First-principles data

rutile ZnF2 (P42/mnm), [100] axis strained by +1.6%, remaining dimensions unchanged by mBJ → electron effective mass 0.57 m_0
Nb2NaKO6 (R3m), [0001]–[1-100] shear strain: +2.4% by PBEsol → electron effective mass 0.67 m_0
LiBO2 (P21/c), -1.5% uniaxial strain along [001] by PBEsol → electron effective mass 0.62 m_0
GeBr4 (P21/c), pressurized to 1 GPa by rev-vdW-DF2 → electron effective mass 0.69 m_0
NbAlSr2O6 (P4/mmm) by LDA (remark: doubtful) → electron effective mass 0.39 m_0
KLiTaNbO6 (R3) by PBEsol → electron effective mass 0.85 m_0
SrCaZr2O6 (P4/mmm) by PBE+U → electron effective mass 0.50 m_0
TiO2-II, ε_[001] = +1%, uniaxial by LDA (remark: doubtful) → electron effective mass 1.84 m_0 [measured: unstrained TiO2 (anatase, I41/amd): electron mass = 1 m_e (approximate)]
BaSr2P2O8 (R-3m) by r2SCAN → electron effective mass 0.43 m_0
GeBi3SbS7 (P3m1) by LDA → electron effective mass 0.22 m_0
GaAlB2N4 (Amm2), ε_[001] = +1%, uniaxial by r2SCAN → electron effective mass 0.47 m_0
In2Zn3Si3N8 (Pm), [100] axis strained by -1.5%, remaining dimensions unchanged by LDA → electron effective mass 0.26 m_0
MoSeTe (P63mc) by PBE+D3(BJ) → electron effective mass 0.49 m_0
ZnCd2MgS4 (P3m1) by PBE → electron effective mass 0.18 m_0
ordered Sc0.5Al0.5N (R-3m), +3.6% biaxial strain parallel to (10-10) by LDA (remark: doubtful) → electron effective mass 0.39 m_0
ordered In0.25Ga0.75N (P3m1) by PBEsol → electron effective mass 0.11 m_0